crystal & space group & theory & effective e$_{33}$ along the optimum direction [C/m²] & longitudinal piezoelectric d constant maximised over direction [pC/N] & maximum shear piezoelectric charge constant [pC/N] & magnitude of d$_h$ [pC/N] & piezoelectric voltage constant g$_{33}$ maximized over crystal orientation [mV m/N] & max. coupling kt² [%] \\
\hline
Cd$_3$Se$_4$Zn & P$\bar{4}$3m & r2SCAN+rVV10 and r2SCAN & 0.22 & 4.3 & 7.5 & 0.0 & 49.0 & 0.6 \\